1. Aurivillius-phase SrBi2Ta2O9 (space group Cmc21), Ir on Ta's site: r2SCAN Q_Bader(Ir), q = +4 2.51 e, Q_Bader(Ir), q = +3 2.48 e, Q_Bader(Ir), q = +2 2.41 e, Q_Bader(Ir), q = +1 2.30 e, Q_Bader(Ir), q = 0 2.11 e, Q_Bader(Ir), q = -1 1.87 e
2. ferroelectric LN, substitutional iridium on the niobium site: r2SCAN Q_Bader(Ir), q = +4 2.69 e, Q_Bader(Ir), q = +3 2.58 e, Q_Bader(Ir), q = +2 2.46 e, Q_Bader(Ir), q = +1 2.33 e, Q_Bader(Ir), q = 0 2.13 e, Q_Bader(Ir), q = -1 1.90 e
3. GaAl₇N₈ (space group Cm), substitutional iridium on the gallium site, an ordered alloy: r2SCAN Q_Bader(Ir), q = +2 1.29 e, Q_Bader(Ir), q = +1 1.06 e, Q_Bader(Ir), q = 0 0.79 e, Q_Bader(Ir), q = -1 0.47 e, Q_Bader(Ir), q = -2 -0.03 e, Q_Bader(Ir), q = -3 -0.63 e